DFT results

HSE06 hybrid DFT run on In3AlAs4 [P-43m], Hf on Al's site, an ordered alloy finished: nearest-neighbour Hf–As distance, charge state +1 = 2.60 Å, Δr(Hf) from the lattice site, q = +1 = 0.01 Å